3C-Ag(001) surface, 4.1 Å film
functional: PBEsol
mean distance to the nearest neighbour: 2.828 Å
distance between the film's outermost nuclei: 1.971 Å
shortest distance between two atoms: 2.828 Å

NbWCr2N2 (P4/nmm), (100) surface, 6.0 Å film
functional: PBE
remark: doubtful
mean distance to the nearest neighbour: 1.951 Å
distance between the film's outermost nuclei: 5.017 Å
shortest distance between two atoms: 1.835 Å

NaCl-type GdN(110) surface, 8.7 Å film
functional: PBEsol
mean distance to the nearest neighbour: 2.332 Å
distance between the film's outermost nuclei: 6.776 Å
shortest distance between two atoms: 2.284 Å

pyrite-type PtBi2 (Pa-3), (001) surface, 6.7 Å film
functional: PBEsol
mean distance to the nearest neighbour: 2.684 Å
distance between the film's outermost nuclei: 4.791 Å
shortest distance between two atoms: 2.682 Å

beta-GaS (P63/mmc), sheet, 2 layers
functional: r²SCAN+D3(BJ)
mean distance to the nearest neighbour: 2.326 Å
height between the outermost atoms: 12.36 Å
mean spacing of the layers: 7.781 Å

SrPbBr2I2 (C2/m), sheet, 2 layers
functional: PBE+D3(BJ)
mean distance to the nearest neighbour: 3.118 Å
height between the outermost atoms: 10.66 Å
mean spacing of the layers: 6.810 Å

trirutile MgTa2O6(001) surface, 4.6 Å film
functional: PBE
mean distance to the nearest neighbour: 1.881 Å
distance between the film's outermost nuclei: 4.201 Å
shortest distance between two atoms: 1.822 Å

HfPtGe2(100) surface (Pmn21), 3.9 Å film
functional: PBE
mean distance to the nearest neighbour: 2.583 Å
distance between the film's outermost nuclei: 2.877 Å
shortest distance between two atoms: 2.554 Å